{"formula": "CrAsTe", "sg": "No. 198", "case": "Te_As⁰, 24-site supercell", "xc": "PBEsol+DMFT", "largest paramagnetic-state d-shell local moment at long times [μB]": 3.401, "largest instantaneous d-shell magnetic moment [μB]": 3.609}